DFT results

[PBE] ordered In1.5Al0.5O3 (R3, No. 146), V_In⁰ center (site 3 of 3), 40 atoms per supercell: mean radial displacement of the defect's first coordination shell (positive outward) = 0.171 Å, displacement d_max of the most displaced host atom = 0.213 Å
[PBEsol] trigonal Te, V_Te⁰ center, 27 atoms per supercell: mean radial displacement of the defect's first coordination shell (positive outward) = -0.136 Å, displacement d_max of the most displaced host atom = 0.182 Å
[PBEsol] Fe3AlH (Pm-3m, No. 221), V_H⁰ center, 40 atoms per supercell: mean radial displacement of the defect's first coordination shell (positive outward) = -0.044 Å, displacement d_max of the most displaced host atom = 0.044 Å
[rev-vdW-DF2] WMoS2Se2 (P-6m2, No. 187), Mo_S⁰ center, 24 atoms per supercell: mean radial displacement of the defect's first coordination shell (positive outward) = -0.073 Å, displacement d_max of the most displaced host atom = 0.078 Å
[PBE] WTiCAl (R3m, No. 160), V_Ti⁰ center, 28 atoms per supercell: mean radial displacement of the defect's first coordination shell (positive outward) = -0.004 Å, displacement d_max of the most displaced host atom = 0.098 Å
[PBEsol] TiPN3 (Amm2, No. 38), V_P⁰ center, 30 atoms per supercell: mean radial displacement of the defect's first coordination shell (positive outward) = -0.046 Å, displacement d_max of the most displaced host atom = 0.978 Å
[PBEsol] BaSrTi2O6 (R3m, No. 160), V_Ti⁰ center (site 1 of 2), 30 atoms per supercell: mean radial displacement of the defect's first coordination shell (positive outward) = 0.181 Å, displacement d_max of the most displaced host atom = 0.332 Å
[PBE] Co4Al3Fe (Im-3m, No. 229), V_Fe⁰ center, 32 atoms per supercell: mean radial displacement of the defect's first coordination shell (positive outward) = 0.010 Å, displacement d_max of the most displaced host atom = 0.029 Å
[PBEsol] ordered TiGe0.25Si1.75 (C2, No. 5), Ge_Ti⁰ center (site 1 of 3), 24 atoms per supercell: mean radial displacement of the defect's first coordination shell (positive outward) = 0.109 Å, displacement d_max of the most displaced host atom = 0.174 Å
[PBEsol] LaGa2 (Cmmm, No. 65), V_La⁰ center, -2.4% biaxial strain in the (11-20) plane, 24-atom supercell: mean radial displacement of the defect's first coordination shell (positive outward) = -0.050 Å, displacement d_max of the most displaced host atom = 0.384 Å
[PBEsol] SnGe6C (P3m1, No. 156), V_Sn⁰ center, 32 atoms per supercell: mean radial displacement of the defect's first coordination shell (positive outward) = 0.369 Å, displacement d_max of the most displaced host atom = 0.580 Å
[rev-vdW-DF2] ordered W0.75Mo0.25S2 (Pmm2, No. 25), Mo_S⁰ center (site 3 of 4), 24 atoms per supercell: mean radial displacement of the defect's first coordination shell (positive outward) = -0.049 Å, displacement d_max of the most displaced host atom = 0.068 Å
[PBEsol] Ti3N2O3 (Cmcm), neutral O vacancy (3-fold site), 48-atom cell: mean radial displacement of the defect's first coordination shell (positive outward) = 0.251 Å, displacement d_max of the most displaced host atom = 0.315 Å
[PBE] MgGeO3 (P1, No. 1), V_O⁰ center (site 3 of 6), 30 atoms per supercell: mean radial displacement of the defect's first coordination shell (positive outward) = -0.029 Å, displacement d_max of the most displaced host atom = 0.302 Å
[PBEsol] YGa2 (P6/mmm, No. 191), V_Y⁰ center, 24 atoms per supercell: mean radial displacement of the defect's first coordination shell (positive outward) = -0.049 Å, displacement d_max of the most displaced host atom = 0.383 Å
[PBE] CsCl-type LaHg (Pm-3m), neutral La vacancy, 32-atom cell: mean radial displacement of the defect's first coordination shell (positive outward) = 0.040 Å, displacement d_max of the most displaced host atom = 0.164 Å
[LDA] Ga4Al3As7 (Cm), neutral Al vacancy (site 1 of 3), 28-atom cell: mean radial displacement of the defect's first coordination shell (positive outward) = -0.296 Å, displacement d_max of the most displaced host atom = 0.389 Å
[PBE] ordered AlP0.5Sb0.5 (R3m, No. 160), V_Al⁰ center (next to 1 P and 3 Sb), 28 atoms per supercell: mean radial displacement of the defect's first coordination shell (positive outward) = -0.333 Å, displacement d_max of the most displaced host atom = 0.440 Å
[PBE] LaSc3N4 (Cmmm), neutral La vacancy, 32-atom cell: mean radial displacement of the defect's first coordination shell (positive outward) = 0.087 Å, displacement d_max of the most displaced host atom = 0.160 Å
[PBE] CsSb2S4 (P-1, No. 2), V_S⁰ center (site 4 of 4), 28 atoms per supercell: mean radial displacement of the defect's first coordination shell (positive outward) = -0.113 Å, displacement d_max of the most displaced host atom = 0.382 Å
[PBEsol] ordered Ga0.75Al0.25N (Pm, No. 6), V_N⁰ center (site 3 of 4), 32 atoms per supercell: mean radial displacement of the defect's first coordination shell (positive outward) = -0.052 Å, displacement d_max of the most displaced host atom = 0.146 Å
[PBEsol] Sn3PbSe4 (Pm-3m), neutral Se-on-Pb antisite, 32-atom cell: mean radial displacement of the defect's first coordination shell (positive outward) = -0.073 Å, displacement d_max of the most displaced host atom = 0.073 Å
[PBEsol] SrCd2PSb (P3m1), neutral Sr vacancy, 30-atom cell: mean radial displacement of the defect's first coordination shell (positive outward) = -0.051 Å, displacement d_max of the most displaced host atom = 0.185 Å
[LDA] MgZnSn2O6 (R3), neutral Zn-on-Sn antisite (site 2 of 2), 40-atom cell: mean radial displacement of the defect's first coordination shell (positive outward) = -0.013 Å, displacement d_max of the most displaced host atom = 0.133 Å